{"compound": "PbO (lead(II) oxide)", "system": "two-dimensional (2D) nanosheet, in-plane uniaxial ε = +3%, ⊥ shortest lattice translation", "method": "PBEsol", "EA [eV]": 2.0}